Calculated properties

[LDA] tetragonal Ru4PtGa5 (P4/mmm): electronic density of states near the Fermi level (within about 0.2 eV) = 0.707 states/eV per atom
[vdW-DF-cx] monoclinic Pd7Al3 (C2/m), -2.4% biaxial strain parallel to (010), zero out-of-plane strain: electronic density of states near the Fermi level (within about 0.2 eV) = 0.289 states/eV per atom
[HSE06] CaPt2AlGa (P4/nmm), on the lattice of CaPt2AlSi: electronic density of states near the Fermi level (within about 0.2 eV) = 0.342 states/eV per atom
[LDA] tetragonal PbSnZnS3 (I4mm): electronic density of states near the Fermi level (within about 0.2 eV) = 0.101 states/eV per atom
[PBEsol] orthorhombic NbMoCu3Al3 (Pmm2): electronic density of states near the Fermi level (within about 0.2 eV) = 0.565 states/eV per atom
[PBEsol] tetragonal MoPd4 (I4/m), ε_biax = +3% in the (001) plane: electronic density of states near the Fermi level (within about 0.2 eV) = 0.787 states/eV per atom, total energy per atom referenced to zero strain = 18.57 meV atom⁻¹, mean in-plane normal stress in the tension-positive convention = 6.422 GPa
[PBEsol+SOC] orthorhombic Pt2Ni (Cmcm): electronic density of states near the Fermi level (within about 0.2 eV) = 1.559 states/eV per atom, maximum local spin moment = 0.616 μB, largest absolute orbital contribution to an atom's magnetic moment = 0.075 μB
[rSCAN] tetragonal MoGa (I4_1/amd): electronic density of states near the Fermi level (within about 0.2 eV) = 0.573 states/eV per atom
[r2SCAN] orthorhombic SrNi2O3 (Cmmm): electronic density of states near the Fermi level (within about 0.2 eV) = 0.422 states/eV per atom, spin polarization near the Fermi level = -40.62 %, maximum local spin moment = 0.385 μB
[r2SCAN] ScPdCu3Ni (R3m), +1% biaxial strain in the (0001) plane: electronic density of states near the Fermi level (within about 0.2 eV) = 0.430 states/eV per atom, total energy per atom referenced to zero strain = 2.095 meV atom⁻¹, mean in-plane normal stress in the tension-positive convention = 2.510 GPa
[MS2] trigonal CoNi3SiGe (P3m1), pressure: 6 GPa: electronic density of states near the Fermi level (within about 0.2 eV) = 0.548 states/eV per atom
[SCAN] trigonal MgScPt2Ga2 (P-3m1): electronic density of states near the Fermi level (within about 0.2 eV) = 0.407 states/eV per atom
[MS-B86bl] orthorhombic PtAu2Fe4 (Cmmm): electronic density of states near the Fermi level (within about 0.2 eV) = 0.672 states/eV per atom, spin polarization near the Fermi level = -57.46 %, maximum local spin moment = 2.795 μB
[PBEsol] tetragonal TlCuGa2Te4 (I-42m): electronic density of states near the Fermi level (within about 0.2 eV) = 0.546 states/eV per atom
[PBEsol] monoclinic Ag2SnSbSe4 (P2/m), ε_biax = -2.4% in the (001) plane: electronic density of states near the Fermi level (within about 0.2 eV) = 0.209 states/eV per atom, total energy per atom referenced to zero strain = 7.048 meV atom⁻¹, mean in-plane normal stress in the tension-positive convention = -2.149 GPa
[TPSS] tetragonal Nb3W4Mo (P4/mmm): electronic density of states near the Fermi level (within about 0.2 eV) = 0.483 states/eV per atom
[rVV10] 1T-TiTe2, ε_biax = -3% in the (11-20) plane: electronic density of states near the Fermi level (within about 0.2 eV) = 0.514 states/eV per atom, Fermi-surface average of v_F = 3.853 10⁵ m/s, total energy per atom referenced to zero strain = 12.91 meV atom⁻¹, mean in-plane normal stress in the tension-positive convention = -2.528 GPa
[PBEsol] tetragonal Mn2CoPtNi2 (P4mm): electronic density of states near the Fermi level (within about 0.2 eV) = 1.321 states/eV per atom, spin polarization near the Fermi level = 11.21 %, maximum local spin moment = 3.125 μB, M_orb for the most magnetic atomic species = 0.000 μB, Hill-averaged shear modulus G_H = 56.58 GPa, Hill-averaged Young's modulus = 153.1 GPa
[PBEsol] rhombohedral Ni3InSnS2 (R-3m), ε_biax = -0.75% in the (0001) plane: electronic density of states near the Fermi level (within about 0.2 eV) = 0.491 states/eV per atom, total energy per atom referenced to zero strain = 0.880 meV atom⁻¹, mean in-plane normal stress in the tension-positive convention = -1.259 GPa
[AM05] cubic Y2PdAg (Fm-3m): electronic density of states near the Fermi level (within about 0.2 eV) = 0.729 states/eV per atom, Fermi-surface average of v_F = 5.133 10⁵ m/s
[PBEsol] monoclinic Co2Pd3Pt4 (C2/m): electronic density of states near the Fermi level (within about 0.2 eV) = 1.102 states/eV per atom, spin polarization near the Fermi level = -40.61 %, maximum local spin moment = 2.018 μB
[MS1] tetragonal RbGeTe2 (I4/mcm), at the lattice parameters of RbSnTe2: electronic density of states near the Fermi level (within about 0.2 eV) = 0.436 states/eV per atom
[r²SCAN+D3(BJ)] tetragonal AgCu3Zn4 (P4/mmm), -1.5% uniaxial deformation along [001]: electronic density of states near the Fermi level (within about 0.2 eV) = 0.226 states/eV per atom
[LDA] tetragonal Ti2CoCu (I4/mmm): electronic density of states near the Fermi level (within about 0.2 eV) = 1.163 states/eV per atom, maximum local spin moment = 0.000 μB